Simulation summary

According to DFT-PBE, SnCdCa (Pnma) has a crystal density of 5.51 g/cm3, a cohesive energy (E_coh) of 2.44 eV/atom and an electronic DOS g(EF) of 0.23 per eV per atom.
According to r2SCAN+rVV10, AuBiTe2 (P63/mmc) has a ΔEf of 0.01 eV/atom.
According to DFT (r2SCAN), Pd2Fe (P-3m1) has a crystal density of 10.47 g/cm3, a decomposition energy ΔEd (compound minus competing phases) of 51 meV per atom, a cohesive energy (E_coh) of 4.40 eV/atom and an electronic DOS g(EF) of 0.64 per eV per atom.
At the DFT (r2SCAN) level, MnNiO2 (Fd-3m) shows a calculated smallest direct band-gap energy Eg,dir of 1.86 eV.
At the hybrid DFT (HSE06) level, PdAgKO2 (Cmcm) shows a mean atomic volume of 16.4 Å³ per atom.
At the r2SCAN+rVV10 level, CsNaMn2P2 (P4mm) shows a largest atomic magnetic moment of 3.77 Bohr magnetons, a magnetization of 0.00 T and an energy change from FM to the most stable non-FM ordering of -496 meV per magnetic atom.
At the DFT-PBE level, Al2NbTi3 (P-3m1) shows a ΔEf of -0.33 eV/atom.
At the r2SCAN disordered spins, mean field level, RuCrBa2O6 (P63mc) (transition: Curie) shows a mean-field Curie temperature from disordered local moments of 1203 K.
According to r2SCAN+U fit to orders, Monte Carlo, FeNaO2 (I-42d) (transition: Néel) has a Néel temperature TN from a fit to the energies of magnetic orderings of 724 K. Experiment gives FeNaO2 (β, Pna21) a Néel temperature of 723 K (weak ferromagnetism sets in at same temperature).
At the r2SCAN+U level, OsCrBa2O6 (Fm-3m) shows a calculated smallest direct band-gap energy Eg,dir of 1.94 eV.
At the DFT (r2SCAN) level, W5Ta3C7 (P4/mmm) shows a calculated E_gap of 0.00 eV.
According to DFT-PBE, Ru5CoUTh (P4/mmm) has a ΔEf of -0.17 eV/atom.